Computed values

[transition-state theory on rev-vdW-DF2//r2SCAN+rVV10] clean molybdenum (110) surface, reaction [C6H17N2Si]* + Hf(NMe2)4 → NMe2* + [C6H17N2Si]Hf(NMe2)3* (Hf(NMe2)4 = tetrakis(dimethylamido)hafnium) at a full inhibitor layer of bis(dimethylamino)dimethylsilane (bound by SiMe2(NMe2)2 → SiC6H17N2* + ½ H2; 2.0 per nm²), cell footprint 1.54 nm², gas pressure set to 10 Pa (remark: not checked against measurements; from a constrained structure, not a true saddle; with estimated vibrations): base-10 logarithm of the unimolecular rate constant from the adsorbed state in s⁻¹ at 250 °C = -21.6
[r2SCAN+rVV10] adsorbate-free Ru(0001), band of the rock of CH3 bonded to Ru and Si (mixed with the rock of CH3 bonded to Si; the 3rd highest in wavenumber of 3 such; 3 modes per cell) at the reacting site before the step Cl* + SiMe3* → SiMe3Cl (earlier: SiMe3Cl dissociates at its bond to Cl), in-plane cell area of 1.0 nm²: participation of the named motion in the band = 67 %
[LDA] layered Ruddlesden-Popper perovskite Sr4Ti3O10, (001) film clamped to the lattice of SrMoO3, space group Aea2, the ideal Ruddlesden-Popper cell's axes a ≤ b (remark: the same calculation in PBEsol on the r2SCAN+rVV10 structure missed its lab check): ε∞,aa = 5.54, high-frequency dielectric constant along b = 5.54, ε∞ (E ∥ c) = 5.50
[r2SCAN+rVV10] free-standing (111) slab of polar orthorhombic (Pca21) ZrO2 with 5 cation layers, polar axis [001], O → N on the + face and O → F on the − face, 1 each per 46 Å² (remark: not checked against measurements): cation layer 1–2 spacing change vs. bulk (layer 1 at the positive polar face) = -1.1 %, cation layer 2–3 spacing change vs. bulk (layer 1 at the positive polar face) = 0.1 %, cation layer 3–4 spacing change vs. bulk (layer 1 at the positive polar face) = 0.2 %, cation layer 4–5 spacing change vs. bulk (layer 1 at the positive polar face) = -0.4 %
[ωB97X-D3(BJ)] gaseous BF2Br⁺, doublet, cation of: bromodifluoroborane: Hirshfeld charge on B = 0.47 e, partial charge per F atom (Hirshfeld) = -0.05 e, Hirshfeld charge on Br = 0.62 e, unpaired spin population on boron from Hirshfeld analysis = 0.02, Hirshfeld spin density on each fluorine atom = 0.01, unpaired spin population on bromine from Hirshfeld analysis = 0.96
[HSE06] cubic SrTiO3, Si interstitial (Si(i)), atoms exchanged with reservoirs of the pure elements (remark: a lower state may be missing; not checked against measurements): formation energy with the Fermi level at midgap = -2.11 eV, equilibrium charge state for a mid-gap Fermi level = 4 e, E_f(q = +4, EF = E_VBM) = -8.77 eV
[RPBE//rev-vdW-DF2] the reaction Al(CH3CH(CH2)CH3)2(CH3CH(CH3)O)* → Al(CH3CH(CH2)CH3)(CH3CH(CH3)O)* + CH3CH(CH2)CH3* on Al-terminated Al3Ti(110) (remark: this method puts whole depositions too far uphill): ΔE of reaction with adsorbates at infinite separation = -0.43 eV
[vdW-DF2] AlMe2Cl adsorbed on Ir(111), with a quarter layer of O in fcc hollows (2×2), intact molecule, surface coverage 0.98 nm^-2 (remark: at best metastable, as a reacted form is lower in r2SCAN+rVV10): minimum Al-O distance between adsorbate Al and surface O = 1.88 angstrom
[r2SCAN] wurtzite Al0.75Sc0.25N with Y on 8.33% of the cation sites, (0001) film at +2% biaxial strain, one quasi-random Al32Sc12Y4N48 cell, single domain (remark: the same calculation in r2SCAN+rVV10 missed its lab check): effective piezoelectric coefficient d33,f of a clamped film along the film normal = 14.97 pm/V
[LAK on r2SCAN geometries] a-In–Ga–Zn–O with cation ratio In:Ga:Zn = 2:1:1, O atom (bonded to 3 In and 1 Zn at 2.04 to 2.25 Å), pristine, quenched model 3 (remark: such values missed their lab check; a learned potential made the glass): ¹⁷O QCC (C_Q) = -3.77 MHz
[HSE06 on r2SCAN geometries] non-crystalline In-Ga oxide of metal composition In:Ga = 2:1, O atom (bonded to 2 In and 1 Ga; 3.72 Å from the defect) at an O vacancy holding two H (charge +2; as one H on metal and a hydroxyl; the missing O was bonded to 3 In and 1 Ga; nearest metals In at 2.1 Å, Ga at 2.1 Å, In at 2.4 Å, In at 2.6 Å and In at 3.3 Å) (remark: such values missed their lab check; a learned potential made the glass): ¹⁷O QCC (C_Q) = 5.47 MHz
[HSE06] alpha-Al2O3 (R-3c), Ca on Al's site, net spin 2 μB at charge +1 and 1 μB at charge 0 (remark: such energies were too low in their lab check): classical (Franck-Condon) emission energy for radiative electron capture at charge +1 = 5.93 eV, vertical valence-band-to-defect transition energy, initial charge +1 = 2.18 eV
[HSE06 on r2SCAN geometries] non-crystalline Ga-Zn oxide of metal composition Ga:Zn = 1:2, O atom (of a hydroxyl; neighbours Ga at 1.86 Å (which has 5 O), Zn at 2.17 Å (4 O), Zn at 2.28 Å (4 O); H at 0.993 Å; 0.99 Å from the defect) at interstitial H (charge -1; as a hydroxyl; nearest metals Ga at 2.4 Å, Zn at 2.5 Å, Zn at 2.5 Å, Zn at 2.6 Å and Zn at 3.0 Å) (remark: such values missed their lab check; a learned potential made the glass; it may ionize in a larger cell; metals trap two of the electrons, and in HSE06 such forms are almost never as stable as charge +1): ¹⁷O QCC (C_Q) = 6.21 MHz, quadrupolar asymmetry parameter ηQ = 0.70
[r2SCAN+rVV10//rev-vdW-DF2] PtSi (Pnma), (100) surface, outer planes as cut: Si/Pt2/Si/Si at depths of 0.0/1.0/2.0/2.8 Å, axes: 5.7 × 3.6 × 6.0 Å (remark: not checked against measurements): workfunction = 5.13 eV; vs experiment: PtSi (Pnma): work function = 4.97 eV
[HSE06-D3(BJ) on r2SCAN+rVV10 geometries] bilayer of WSSe (S-W-Se from the bottom) in AbA BaB stacking, stacking sequence read from the bottom up, capital letters denote anions (remark: not checked against measurements): electrostatic potential difference (vacuum above minus vacuum below) = 1445.2 mV
[r2SCAN] TiB2 (P6/mmm), interstitial Ag (remark: not checked against measurements; may not be converged with the cell's size; it pushes an atom of B off its site): impurity formation energy of Ag with μ_Ag = E_bulk(Ag) = 12.04 eV
[transition-state theory on optB88-vdW//r2SCAN+rVV10] clean platinum (111) surface, tetrakis(dimethylamido)hafnium adsorbed on a full inhibitor layer of ethanol (bound by EtOH → C2H5O* + ½ H2; 4.2 per nm²), cell footprint 1.67 nm², gas pressure set to 10 Pa (remark: not checked against measurements; the reference layer relaxed to a lower form; with estimated vibrations): log10 θeq of the intact molecule at 250 °C, neglecting reactions = -12.5
[ωB97M-V//r2SCAN+rVV10] (3-aminopropyl)triethoxysilane adsorbed on amorphous SiO2 with 4.1 Si-CH3 per nm², intact molecule, surface coverage 0.69 nm^-2 (remark: not checked against measurements; one small patch, and a learned potential made the glass): adsorption energy, negative when adsorption is favourable = -0.99 eV
[scalar-relativistic ωB97M-V] an isolated pair of neutral Xe and Os atoms, lowest electronic state found, relative to the separate atoms (remark: not checked against measurements): interatomic potential at 0.4 Å = 8709.6 eV, interatomic potential at 0.45 Å = 6048.5 eV, interatomic potential at 0.5 Å = 4352.4 eV, interatomic potential at 0.6 Å = 2421.3 eV, interatomic potential at 0.7 Å = 1399.4 eV, interatomic potential at 0.8 Å = 832.8 eV
[HSE06] amorphous Al2O3 film on amorphous InGaZnO4, Zn atom (bonded to 4 O at 1.93 to 2.09 Å; 2.1 Å from the defect's centre; 6.8 Å into the amorphous InGaZnO4 from the interface) at an O vacancy (charge +2; 6.4 Å into the amorphous InGaZnO4 from the interface) in a stack (remark: one small model of the interface; includes a wider rearrangement of the stack; atoms move off their sites; the defect has rebonded away from its first site): net charge on Zn from ground-state IAO population analysis = 1.51 e
[harmonic transition-state theory on optB88-vdW//rev-vdW-DF2] reaction Co(iPr-amd)2* → Co(CH3CH(CH2)NC(CH3)NCH(CH3)CH3)(iPr-amd)* + H* on Al/Co-terminated CoAl(110), iPr-amd: N,N'-diisopropylacetamidinate (remark: the same calculation in rev-vdW-DF2 missed its lab check on barriers; the program warned about an electronic state): 200 °C forward rate constant, log10(k/s⁻¹) = 2.6, 300 °C forward rate constant, log10(k/s⁻¹) = 3.9, 400 °C forward rate constant, log10(k/s⁻¹) = 4.8
[scalar-relativistic Hartree-Fock] N–Br pair (neutral atoms, isolated), lowest-energy state found, with respect to the isolated atoms (remark: not checked against measurements): interatomic potential at 0.9 Å = 70.28 eV, interatomic potential at 1 Å = 41.14 eV, interatomic potential at 1.1 Å = 23.55 eV, interatomic potential at 1.2 Å = 13.11 eV, interatomic potential at 1.3 Å = 6.996 eV, interatomic potential at 1.4 Å = 3.468 eV
[rev-vdW-DF2] C in place of one W atom in the top plane of the W(100) surface, C relaxes off the site (remark: metastable, as the impurity lies lower away from the site): height of C relative to the top atomic plane of the clean surface = -1.02 angstrom, off-centre displacement of the carbon atom = 1.05 angstrom, minimum C–W interatomic distance = 2.18 angstrom, Bader net atomic charge Q(C) = -1.38 e, largest host-lattice atomic displacement u_max = 0.48 angstrom
[HSE06 on r2SCAN geometries] amorphous-phase InGaZnO4, O atom (bonded to 2 Ga and 1 Zn; 3.03 Å from the defect) at an O vacancy holding one H (charge -1; as H on metal; the missing O was bonded to 1 In, 1 Ga and 1 Zn; nearest metals In at 1.6 Å, Ga at 1.7 Å, Zn at 2.5 Å, Zn at 2.7 Å and Ga at 3.7 Å) (remark: such values missed their lab check; a learned potential made the glass; metals trap two of the electrons, and in HSE06 such forms are almost never as stable as charge +1): ¹⁷O QCC (C_Q) = 4.91 MHz
[CCSD(T)//ωB97X-D3(BJ)] gas-phase ion-pair formation e⁻ + Te(OH)(OEt) → Te(OH)⁻ + OEt⁺ (rearranged) + e⁻ (remark: not checked against measurements): reaction threshold energy from thermochemistry at 0 K = 6.96 eV
[r2SCAN with spin–orbit coupling + Boltzmann transport with a constant mean free path] C2 Ni1 Y1 (Amm2), r²SCAN geometry, a < b < c setting (remark: the same calculation in r2SCAN missed its lab check; the lattice has imaginary phonons at 295 K in one or more functionals; so anisotropic that a polycrystal's value can lie far from the mean): apparent carrier concentration from the magnitude of the mean Hall coefficient at 295 K = 1.26 ×10²² cm⁻³, μ_Hall/ℓ (T = 295 K, MFP ℓ in nm) = 2.35 cm² V⁻¹ s⁻¹
[ωB97M-V//ωB97X-D3(BJ)] gaseous RhBr(CO)2, name: bromodicarbonylrhodium: ground-state spin multiplicity (2S + 1) = 1
[PBEsol ΔSCF on r2SCAN geometries] 4H-SiC (P63mc), B on C's site next to interstitial F, 4H polytype, charge 0, on the C site with 4 Si at 1.89 Å, atom: B with 1 F at 1.48 Å and 3 Si at 1.90 to 1.92 Å, part of the defect (remark: such values missed their lab check, which had only other elements): ΔEB(B 1s) relative to B_Si (q = -1) = -1.50 eV
[LAK on r2SCAN geometries] a-In–Ga–Zn–O with cation ratio In:Ga:Zn = 1:3:2, Ga atom (bonded to 4 O; 3.58 Å from the defect) at an O vacancy holding one H (charge +1; as H on metal; the missing O was bonded to 1 In, 1 Ga and 2 Zn; nearest metals Ga at 1.7 Å, Zn at 2.1 Å, Zn at 2.3 Å, In at 2.8 Å and Ga at 3.5 Å) (remark: such values missed their lab check; a learned potential made the glass): ⁷¹Ga quadrupole coupling C_Q (eQV_zz/h) = 8.5 MHz
[r2SCAN ΔSCF] a-In–Ga–Zn–O with cation ratio In:Ga:Zn = 1:4:1, O atom (neighbours Ga at 1.93 Å (which has 4 O), Zn at 1.97 Å (4 O), In at 2.24 Å (5 O), In at 2.25 Å (4 O); 2.79 Å from the defect) at an O vacancy (charge 0; the missing O was bonded to 1 In and 2 Ga; nearest metals In at 1.1 Å, Ga at 1.5 Å, Ga at 3.2 Å, Ga at 3.3 Å and Ga at 3.4 Å) (remark: not checked against measurements; a learned potential made the glass; includes a lasting rearrangement of the glass): core-electron binding energy shift ΔCEBE of O 1s from the O mean in the defect-free film = 0.19 eV
[DD-r2SCAN] Si-I, substitutional Mg impurity (Mg(Si)), lowest formation energy configuration for each q: E(-/2-) - E_VBM = 0.77 eV, d(ET − EV)/dp, -1/-2 level = -3 meV/GPa, d[EC − ε(-1/-2)]/dP = -14 meV/GPa
[PBE0-D3(BJ)/SMD//B3LYP-D4 with 12 explicit outer waters] aqueous half-reaction [MoCl3(OH)2(H2O)]⁻ + H⁺ + e⁻ ⇌ [MoCl3(OH)(H2O)2]⁻ (remark: the method's mean absolute error on like measurements is 0.19 V): standard redox potential (vs. SHE) = 0.29 V